Computed values

[SevenNet-0 (machine-learned potential)] TaWN2 (P3m1), +4.5% biaxial strain in the (0001) plane: strain energy Es = 57.67 meV/atom, average in-plane normal stress (+ tensile, − compressive) = 13.52 GPa
[PET-MAD-S 1.6 (machine-learned potential)] orthorhombic GeSi (Pmma), +1.2% uniaxial deformation along [001]: volume per atom = 21.5 Å^3/atom
[SevenNet-0 (machine-learned potential)] SSe3W2, 2D slab, biaxially strained in plane by +0.5%: strain energy Es = 0.671 meV/atom, average in-plane stress σ2D (+ tensile, − compressive) = 0.682 N/m
[Stillinger-Weber (force field)] CdZnS2 (R3m), -0.8% uniaxial strain along [0001]: volume per atom = 22.1 Å^3/atom
[HSE06@PBE] monoclinic O6Si2Sn (C2): calculated band gap Eg = 5.22 eV
[PBE] TaNb2C3 (P2/m), on the lattice of TaNb2N3: near-Fermi-level density of states (DOS, window half-width ≈ 0.4 eV) = 0.329 states/eV per atom
[LDA] rhombohedral C6GeSi7 (R3m): near-Fermi-level density of states (DOS, window half-width ≈ 0.4 eV) = 0.132 states/eV per atom
[LDA] orthorhombic Ga10HfMn2Sr (Pmmm), +1.2% (001) biaxial strain: volume per atom = 16.8 Å^3/atom